Simulation summary

When gaseous Hf(OMe)3(OSiMe3) (name: trimethoxo(trimethylsiloxo)hafnium) is calculated with ωB97X-D3(BJ), the Hirshfeld charge on the Hf atom is 0.90 e, the Hirshfeld charge on each methoxo ligand is -0.21 e and the Hirshfeld charge on the trimethylsiloxo ligand is -0.25 e.